Computed values

HSE predicts that Ga on Si's site next to Mg on Si's site in 4H-SiC (P63mc) (4H polytype, charge 0, spin 3/2, on the hexagonal site of Si and the quasi-cubic site of Si, about Cs symmetry, nucleus: Si with 4 C at 1.85 to 1.88 Å, 5.02 Å from the atom with the most spin, mean of 2 alike) has a Voronoi spin population of the atom of 0.001 electrons, a s-orbital spin population in the atom's PAW sphere of -0.003 electrons, a p-orbital spin population in the atom's PAW sphere of -0.005 electrons and a d contribution to the site's PAW-sphere spin magnetisation of 0.009 electrons.

r2SCAN on HSE06 geometries predicts that a pair made of Mg incorporated on the Hf sublattice and W incorporated on the Hf sublattice (MgHf–WHf) in monoclinic hafnia (charge -1, spin 1/2, about C1 symmetry, nucleus: W with 7 O at 1.86 to 2.22 Å, part of the defect and with the most spin) has a Voronoi spin population of the atom of 0.742 electrons.